Calculated properties

A neutral vacant Pb site in matlockite (PbFCl) (24 atoms per supercell, pure elements as reference) was studied in DFT-PBEsol, where its energy of formation equals 5.77 eV.